| compound | space group | case | method | remark | defect formation energy [eV] |
|---|---|---|---|---|---|
| ordered AlP0.375As0.5Sb0.125 | Pm | neutral Sb vacancy, 64-atom cell, chemical potentials of the pure elements | SCAN | doubtful: it includes the strain energy of another functional's geometry | 2.64 |